Calculated properties

## beryllium selenide (R3m)
hybrid DFT (HSE06) results
calculated bandgap energy: 4.00 eV
experiment: BeSe (adamantine, F-43m): band gap 4.3 eV (300 K)

## SrCaI4 (P2/c)
hybrid DFT (HSE06) results
calculated min. direct gap: 4.98 eV
calculated energy gap including spin-orbit interaction: 4.54 eV

## Sc2TiC2Bi2 (R-3m)
r2SCAN+D4 results
interlayer sliding barrier: 0.79 meV/Å^2
barrier height for layer gliding (at the higher-barrier gap where there are two): 0.79 meV/Å^2

## Ba4As2Br (R-3m), (0001) surface
r2SCAN+rVV10 results
specific surface energy: 0.27 J m-2

## ZnMnN2 (P1)
DFT (r2SCAN) results
magnetization M: 0.00 μB per atom

## ZnWN2 (P63mc)
DFT (r2SCAN) results
elastic shear modulus: 120 GPa
Young's modulus of elasticity: 314 GPa

## Nd6Mg3GeSe14 (P3), (10-11)-oriented surface
DFT (r2SCAN) results
remark: may be polar
specific surface energy: 0.66 J m-2

## Al3GeTe2 (P3m1)
DFT (r2SCAN) results
volume: 29.3 A^3/atom

## tin(IV) pyrophosphate (P-1)
r2SCAN+rVV10 results
heat of formation: -2.28 eV per atom

## Ag3Mo2O8 (R-3m)
DFT (r2SCAN) results
remark: the magnetic order is undecided
magnetization M: 0.08 μB per atom

## Ca3Ag2Ga9 (Immm)
DFT (r2SCAN) results
bulk elastic modulus: 66 GPa

## TaNb11Si11B (Amm2)
DFT (r2SCAN) results
magnetization M: 0.00 μB per atom